Simulation summary

crystal	symmetry	functional	total magnetic moment per atom [Bohr magnetons per atom]
LiGe	Imma, #74	r²SCAN	0.0
LiAg3Si2P4	C2	r²SCAN	0.0
Sc4SbSeBr4	P2/m	r²SCAN	0.0
Li4RuGa2	R-3m, #166	r²SCAN	0.0
NaBaH2F	Pnma, #62	r²SCAN	0.0
Sc2SnN	P-3m1, #164	r²SCAN	0.0
Cs2Si2Te2Se3	P213, #198	r2SCAN+rVV10	0.0
RaBaSi	Pnma, #62	r²SCAN	0.0